First-principles data

Within vdW-DF2, AlH3(NMe3) adsorbed on Ru(0001), with a full layer of H in fcc hollows (molecular adsorption, coverage 0.99 nm⁻²) is found to have a d_min(H_ads-Ru_surf) of 1.71 Å.